According to LDA, the (100) surface plane of Ga2CuPdCa (space group I-4m2) (8.5 Å film) has a work function of 3.98 eV. At the r2SCAN level, a neutral vanadium antisite on the actinium site in VZn2AcN4 (space group I-42m) (32-atom cell, from the pure elements) shows a formation energy of 3.03 eV. At the HSE06 level, a neutral In_{Co} center in In5CoLa (space group P4/mmm) (28-atom cell, from the pure elements) (remark: doubtful: it includes the strain energy of another functional's geometry) shows a formation energy of 0.31 eV. According to HSE06, the (100) surface plane of BiCaO2I (space group I4mm) (4.0 Å film) has a surface energy of 0.41 J/m2. According to HSE06, the (010) surface of Sr3InAlSi2 (space group Imm2) (9.5 Å film) has a calculated band gap of 0.00 eV. At the PBEsol level, K2RbOCl (space group P4/mbm) shows an elastic constant C33 of 50.28 GPa, an elastic constant C44 of 10.61 GPa, a Poisson's ratio (Hill average) of 0.260, a longitudinal speed of sound in a polycrystal of 3.740 km/s, a transverse speed of sound in a polycrystal of 2.131 km/s and an elastic Debye temperature of 233.7 K. At the HISS+SOC level, Hf3Ta3W2C8 (space group P2/m) shows a calculated band gap of 0.00 eV. According to PET-MAD-S 1.6 (machine-learned potential), Ga2Mg3Bi3 (space group Fmmm) has a volume of 24.7 Å³/atom. According to PBEsol, a Sb_{Co} center in Co3Si (space group P63/mmc) (1 in 18) has a substitution energy of 2.04 eV. At the r²SCAN+rVV10 level, a Mn_{Ge} center in chalcopyrite magnesium germanium phosphide (1 in 8) shows a substitution energy of 0.77 eV. According to PBEsol, a neutral Pt_{As} center in Pt5YAs (space group P4/mmm) (28-atom cell) has a density of states within about 0.4 eV of the Fermi level of 0.411 states/eV per atom. At the PET-MAD-S 1.6 (machine-learned potential) level, a neutral V_{C} center (next to 6 Ta) in Ta3HfC2As2 (space group P3m1) (32-atom cell, from the pure elements) shows a formation energy of 1.74 eV. According to LAK, Y3Ag2PdSi2Ge (space group Amm2) (remark: doubtful: it includes the strain energy of another functional's geometry) has an energy of mixing from Y3Ag3Si2Ge and Y3Pd3Si2Ge in the P-62m structure of 1.200 meV/atom. According to MACE-MPA-0 (machine-learned potential), a neutral V_{Si} center (next to 2 Ge and 2 Si) in SiGe (space group R3) (32-atom cell, Si-rich) has a formation energy of 1.30 eV. At the HSE06 level, FeLa2MgSe6 (space group R-3) shows a calculated band gap of 0.00 eV. According to LDA, AlRh2Mg2 (space group P4/mbm) (remark: doubtful: it includes the strain energy of another functional's geometry) has a formation energy of -0.60 eV/atom. According to r2SCAN, a Ga_{Zn} center (site 3 of 6) in Zn6MgO7 (space group Cm) (1 in 18) has a lattice constant a of 14.05 Å, a lattice constant b of 3.229 Å, a lattice constant c of 7.897 Å, a mean distance from the doped site to its 4 nearest neighbours of 1.875 Å and a change in volume per atom of 0.563 %. According to HSE06, NbTa3Hf3C7 (space group P1) has a density of states within about 0.4 eV of the Fermi level of 0.221 states/eV per atom. According to HSE12, the (001) surface of KNaZnO2 (space group C2/c) (6.7 Å film) has a calculated band gap of 3.36 eV. According to r²SCAN+D3(BJ), a Bi_{Ge} center in TiZr2GeO8 (space group P2) (1 in 4) has a net spin moment of the cell of 1 μB and a largest spin moment on one atom of 0.155 μB. According to HSE06, ZnAg2Sr2 (space group C2/m) has a volume of 28.2 Å³/atom. According to HISS, a P_{Sb} center (next to 3 Ni, 1 Rh and 6 Ti) in NiRhTi2Sb2 (space group R3m) (1 in 8) (remark: doubtful: the cells may be in different spin or electronic states, so their differences needn't come from the stated change) has a density of states within about 0.4 eV of the Fermi level of 0.026 states/eV per atom. According to HSE06, a Ta_{Ti} center in In5Ti2 (space group P4/mbm) (1 in 8) has a density of states within about 0.4 eV of the Fermi level of 0.449 states/eV per atom. At the MACE-MPA-0 (machine-learned potential) level, Ni2Cu2RhTa (space group Imm2) shows a volume of 12.6 Å³/atom. According to HSE06, Mo2TaC (space group P63/mmc) has a density of states within about 0.2 eV of the Fermi level of 0.570 states/eV per atom. At the PBEsol level, the (010) surface plane of SnBi2FeO6 (space group P21/c) (6.0 Å film) shows a largest spin moment on one atom of 3.316 μB. According to BLYP, a neutral In vacancy (site 1 of 2) in In5AlAs6 (space group P31m) (36-atom cell) (remark: doubtful) has a net spin moment of the cell of 0.000 μB and a largest spin moment on one atom of 0.000 μB. At the MEAM (force field) level, Fe6Nb7 (space group R-3m) shows a lowest optical phonon at the zone centre (negative if imaginary) of 80.30 cm⁻¹. According to r2SCAN, SnCd2GeP2As2 (space group C2) has a volume of 25.3 Å³/atom. At the HSE06 level, a neutral Al vacancy (site 2 of 2) in TiAl2 (space group P63/mmc) (36-atom cell, Ti-rich) (remark: doubtful: it includes the strain energy of another functional's geometry) shows a formation energy of 0.59 eV. At the r2SCAN level, IrRhMnSi (space group F-43m) shows a lattice constant a of 5.966 Å, a density of 11.83 g/cm³, a mean distance to the nearest neighbour of 2.584 Å and a mean distance from Ir to its 8 nearest neighbours of 2.584 Å. According to vdW-DF, the (100) surface plane of ZnNiBaAs2 (space group I-4m2) (4.1 Å film) has a work function of 4.10 eV.